Computed values

α-WB (I41/amd), (112) surface by r2SCAN meta-GGA -> work function 4.8 eV